Simulation summary

Calculations on Na3CaY3O7 (space group R3) (ion: Li, by: interstitial, directions: 1) with HSE06 (on a learned potential's structures, which DFT didn't relax again where its forces were small, with any size correction from that potential's own relaxations, and in HSE06's lattice) yield a HSE06 migration barrier of interstitial Li along the lowest-energy path of 0.85 eV.
With a search for hops corrected in HSE06 (with a learned potential, which alone relaxed some or all structures), we obtain for Ca₃MoO₆ (space group R-3c, rhombohedral) (ion: Li, by: interstitial, directions: 1) a HSE06 migration barrier of interstitial Li along the lowest-energy path of 2.19 eV.
Calculations on magnesium orthovanadate (space group P4₃32, cubic) (ion: Li, by: interstitial, directions: 1) with a search for hops corrected in HSE06 (with a learned potential, which alone relaxed some or all structures) yield a HSE06 migration barrier of interstitial Li along the lowest-energy path of 1.93 eV.
With HSE06 (on a learned potential's structures, which DFT didn't relax again where its forces were small, with any size correction from that potential's own relaxations, and in HSE06's lattice), we obtain for magnesium aluminum oxide spinel (ion: Li, by: interstitial, directions: 1) a HSE06 migration barrier of interstitial Li along the lowest-energy path of 0.68 eV.